{"formula": "Fe3InSnPb", "sg": "Amm2", "xc": "r2SCAN+rVV10", "remark": "doubtful: it includes the strain energy of another functional's geometry", "mixing energy relative to Fe₃InSn₂ and Fe₃InPb₂ in the P6/mmm structure [meV atom⁻¹]": 9.212}